Calculated properties

formula	space group	functional	magnetic moment [μB per atom]
olivine-type Ca2SiS4	-	r2SCANh	0.0
Tc2SBr2Cl4	C2/m, monoclinic	r2SCAN+rVV10	0.0
SeIBr	Pna21, orthorhombic	r2SCAN+D4	0.0
ZrSiSe4	P2/m, monoclinic	r2SCAN+rVV10	0.0